Calculated properties

Formula & Symmetry & Functional & Calculated bandgap energy [eV] & measured \\
\hline
stibnite Sb2S3 & #62 & HSE06+D3(BJ) & 1.80 & band gap 1.62 eV \\